## BeCu2S4Si in I-42m
DFT-HSE06 results
calculated direct band gap: 2.880 eV